DFT results

Calculations on an O atom (bonded to 3 In; 3.04 Å from the defect) at an O vacancy (charge 0; the missing O was bonded to 1 In, 1 Ga and 1 Zn; nearest metals Ga at 1.5 Å, Zn at 1.6 Å, In at 2.1 Å, In at 3.2 Å and In at 3.4 Å) in amorphous In-Ga-Zn oxide (In:Ga:Zn = 4:2:3) with DFT (r2SCAN) (remark: such values missed their lab check; a learned potential made the glass) yield a ¹⁷O quadrupole coupling constant (C_Q) of -3.59 MHz and an EFG asymmetry parameter η of 0.81.
Calculations on the transition state in the aqueous oxidation of the Ge-Ge bond of GeH2(GeH3)-GeH3 (a cluster model of germanium) by Cl2 (3 further explicit waters, etchant at 1 mol/L, one-step oxidation; at this point: 2 Ge-Cl bonds form, Ge-Ge breaks and Cl-Cl breaks) with ωB97M-V/SMD//B3LYP-D4 yield a Ge-Ge WBO (bond to leaving group) of 0.68, a central Ge atomic charge (IAO) of 0.17 e, an IAO charge on the leaving Ge of 0.39 e and a Wiberg bond index of the forming Ge–Cl bond of 0.28.
With r2SCAN+rVV10, we obtain for the reaction Si-Si + H2 → Si-H + H-Si of one molecule with one Si-Si bond in amorphous hydrogenated silicon carbide (a-SiC:H) containing 42 at.% hydrogen (Si40C44H60 model) (lowest found in a search over such bonds) (remark: this method missed its lab check on reaction energies; the glass is a bond-switching model) an energy of reaction from the separated gas molecule and glass, negative when energetically favored of -0.83 eV.
Calculations on bare Si(111)-(2×2) with adatoms and rest atoms, with adsorbed HfCl4 (coverage 0.65 per nm², intact) with RPBE-D3//r2SCAN+rVV10 (remark: the same calculation in r2SCAN+rVV10 missed its lab check; partly dissociated, with a bond stretched by over 18%; at best metastable, as a reacted form is lower in r2SCAN+rVV10) yield an adsorption energy (negative if bound) of -0.99 eV.
With r2SCAN on r2SCAN+rVV10 geometries, we obtain for the reaction Si-CH3 + H2 → Si-H + CH4 of one molecule with one Si-CH3 bond in organosilicate glass (SiCOH) with CH3/Si = 1/3 (Si30C10O55H30 model) (at one 1.84 Å bond picked as typical, with the attacked Si bonded to 3 O and 1 C, and the leaving C to 3 H and 1 Si at angles of 111°, 111° and 111° to the bond) (remark: not checked against measurements; the glass is a bond-switching model) an E(pre-reaction complex) − E(empty glass) − E(free molecule) of 0.03 eV.
Calculations on the gas-phase dissociative ionization e⁻ + Si(vinyl)Cl3 → SiCl3⁺ + C2H3 + 2 e⁻ with B2GP-PLYP-D3(BJ)//ωB97X-D3(BJ) (remark: not checked against measurements) yield a thermochemical reaction threshold ΔE(0 K) of 12.11 eV.
With PBEsol + Boltzmann transport with a constant mean free path, we obtain for Ti3Pt5 (space group Ibam) (r2SCAN structure, axes a < c < b) (remark: not checked against measurements) an orbital contribution to the transverse MR ratio (3-axis avg., B·λ = 100 T·nm) of 2.6 %, an orbital contribution to the transverse MR ratio (3-axis avg., B·λ = 1000 T·nm) of 60 %, an ordinary (orbital) longitudinal magnetoresistance averaged over three axes at a field–mean-free-path product of 100 T nm of 1.3 % and an ordinary (orbital) longitudinal magnetoresistance averaged over three axes at a field–mean-free-path product of 1000 T nm of 22 %.
Calculations on cation–anion co-doped tetragonal HfO2 (P42/nmc) with Y on 3.12% of cation sites and F on 1.56% of anion sites (stress-free, one quasi-random Hf31YO63F cell) with DFT-PBEsol (remark: not checked against measurements) yield a smallest pseudocubic lattice constant of 5.056 Å, a length of the middle pseudocubic axis of 5.056 Å and a longest pseudocubic lattice parameter of 5.177 Å.
With r2SCAN+rVV10, we obtain for an individual Ir adatom on Co(0001) at +1.5% (tensile) in-plane biaxial strain (remark: this method missed its lab check on metal adatoms) an Eb of the adatom relative to the free atom (negative = bound) of -5.914 eV.
With PBEsol ΔSCF on r2SCAN+rVV10 geometries, we obtain for a surface Ti atom (bonded to 8 Si, and to Cl of the adsorbate; 0.1 Å above the adsorbate-free surface's top heavy atom; one of 2 alike) beside intact adsorbed ZrCl4 on clean C54-TiSi2(001) (coverage 0.64 per nm²) (remark: its lab check passed, but had no case like this; the thin slab distorts; the surface is metastable, as it has a lower form; partly dissociated, with a bond stretched by over 18%) a Ti 2p3/2 chemical shift referenced to the substrate's own Ti 2p3/2 line of 0.68 eV.
With ωB97M-V/SMD//B3LYP-D4, we obtain for the aqueous cleavage of the Ge-N bond of Ge(OH)3-NHGeH3 (a cluster model of germanium oxynitride) by HF with H3O⁺ (3 further explicit waters, etchant at 1 mol/L, its parts already together, associative path) (remark: this method missed its lab check) a ΔG‡ at 25 °C (maximum rise in G from the reactants or any prior minimum) of 56.3 kJ mol⁻¹ and a log10(k_Eyring/s⁻¹) per bond at 25 °C with 1 mol/L pre-associated etchant of 2.9.
Calculations on the point defect As_Zr in HfZrO4 (space group P-1, triclinic) (an ordered alloy) with DD-RSH-CAM (remark: this method missed its lab check) yield a highest stable charge state of 1 e and a lower limit of the stable charge states of -1 e.